DFT results

Task: estimate the HSE result for a (100)-oriented surface of SrZn2AlSi (space group No. 107) (film thickness 10.6 Å).
Answer: DOS near E_F (about ±0.2 eV) 0.236 states/eV per atom

Q: What does HSE give for the (10-10) surface of IrZnGa (space group P-62m) (20.5 Å film)?
A: The DOS near E_F (about ±0.2 eV) is 0.327 states/eV per atom.

Task: estimate the BEEF-vdW result for a (11-20)-oriented surface of LuAuSi (space group No. 187) (film thickness 8.5 Å).
Answer: DOS near E_F (about ±0.2 eV) 0.548 states/eV per atom

Task: estimate the HSEsol result for a free-standing 2D crystal of 1T-palladium diselenide (space group No. 164) (4 ML).
Answer: DOS near E_F (about ±0.2 eV) 0.273 states/eV per atom

Q: What does DFT-LDA give for a (10-10) thin film of Ag5Al (~9 Å thick ({11-20} of the parent hexagonal lattice)) (remark: doubtful)?
A: The DOS near E_F (about ±0.2 eV) is 0.382 states/eV per atom.

Task: estimate the HSE result for Ba5Zn4Ga (space group No. 123).
Answer: DOS near E_F (about ±0.2 eV) 0.591 states/eV per atom

Task: estimate the rev-vdW-DF2 result for a (11-20)-oriented surface of HfTa3C2As2 (space group No. 156) (film thickness 5.0 Å).
Answer: DOS near E_F (about ±0.2 eV) 0.534 states/eV per atom

Q: What does vdW-DF-cx give for a (100)-oriented surface of MoSi2-type Au2Al (film thickness 8.3 Å)?
A: The DOS near E_F (about ±0.2 eV) is 0.306 states/eV per atom.